Computed values

ScAu5 in P-62m, hexagonal by r2SCAN => average net Bader charge per Sc atom 1.72 e, average net Bader charge per Au atom -0.34 e
Ca4Cu3Zn2As5 in P6_3/mmc, hexagonal by r2SCAN => average net Bader charge per Ca atom 1.44 e, average net Bader charge per Cu atom -0.14 e, average net Bader charge per Zn atom 0.56 e, average net Bader charge per As atom -1.29 e
Sc4Ag in I4/mmm by r2SCAN => average net Bader charge per Ag atom -1.74 e
LiTl2SbS4 in I-4, tetragonal by r²SCAN+rVV10 => average net Bader charge per Li atom 0.89 e, average net Bader charge per Tl atom 0.64 e, average net Bader charge per Sb atom 1.64 e, average net Bader charge per S atom -0.95 e
ThFe2SiC in Cmcm by r2SCAN => average net Bader charge per Th atom 2.00 e, average net Bader charge per Fe atom 0.24 e, average net Bader charge per Si atom -0.82 e, average net Bader charge per C atom -1.65 e
Sr2Au5Sn3 in Ibam, orthorhombic by r2SCAN => average net Bader charge per Sr atom 1.47 e, average net Bader charge per Au atom -0.83 e, average net Bader charge per Sn atom 0.40 e
RhSbSe in Pmn2_1, orthorhombic by r2SCAN => average net Bader charge per Rh atom -0.19 e, average net Bader charge per Sb atom 0.65 e, average net Bader charge per Se atom -0.46 e
BaLa3(BO3)4 in R32 by r2SCAN => average net Bader charge per Ba atom 1.67 e, average net Bader charge per La atom 2.27 e, average net Bader charge per B atom 2.41 e, average net Bader charge per O atom -1.51 e